Calculated properties

Q: What does PBEsol give for N interstitial at the 1/2⟨110⟩ edge dislocation in cubic metallic silver (Fm-3m) (b = 1/2⟨110⟩, ξ ∥ ⟨112⟩, (111) glide plane, defect repeated periodically every 9.9 Å along the line)?
A: The nearest-neighbor distance of N at the dislocation core is 2.15 Å, the net charge of N at the dislocation core from Löwdin population analysis is -1.17 e, the separation between the most favourable binding site and the centre of the dislocation core is 5.2 Å and the excess Voronoi cell volume at its preferred segregation site in the solute-free core is 4.3 %.

Q: What does r2SCAN give for nitrogen interstitial at the 90-degree C-core basal-plane Shockley partial in hexagonal carborundum (P63mc) (4H polytype, Burgers vector 1/3⟨1-100⟩, line along ⟨11-20⟩, glide plane (0001), core structure: glide set, with the single-period reconstruction, one defect per 12.3 Å of line)?
A: The nearest-neighbor distance of N in bulk, q = 0 is 1.38 Å, the Löwdin charge of N in the bulk, charge state 0 is -0.73 e, the Hirshfeld magnetic moment of N in the bulk in charge state 0 is 0.10 Bohr magnetons and the relaxation volume in the bulk, charge state 0 is 11.5 Å³.